{"formula": "LiSrSb", "sg": "Pnma", "case": "Se atom occupying a Sb lattice site (Se_Sb), 1 in every 8 substituted", "xc": "r²SCAN", "calculated width of the largest electronic gap close to EF [eV]": 1.168, "calculated E_LUMO − E_HOMO [eV]": 0.000}